compound  case  theory  remark  Fermi contact term of the ¹¹⁹Sn hyperfine interaction [MHz]  axial component b of the tin-119 hyperfine tensor (A∥ = A_iso + 2b) [MHz]
tetragonal rutile tin dioxide  Ga-Zn pair (Ga_Sn–Zn_Sn), charge -2, spin 1/2, about Cs symmetry, nucleus: Sn with 6 O at 2.05 to 2.09 Å, 3.63 Å from the atom with the most spin  HSE06  the isotropic part lacks core polarization  12.4  -0.47